DFT results

| formula | system | theory | remark | site-projected s spin magnetisation (PAW sphere) [electrons] |
|---|---|---|---|---|
| non-crystalline InGaZnO4 | H atom (neighbours Zn at 1.73 Å (which has 4 O), Zn at 1.76 Å (4 O), In at 2.35 Å (5 O); nearest O at 2.26 and 2.33 Å) with the most spin in its sphere at interstitial H (charge 0; as H on metal; nearest metals Zn at 1.7 Å, Zn at 1.8 Å, In at 2.4 Å, Zn at 2.5 Å and In at 3.2 Å) | DFT (r2SCAN) | a learned potential made the glass; this form is never the stable one in HSE06 | 0.185 |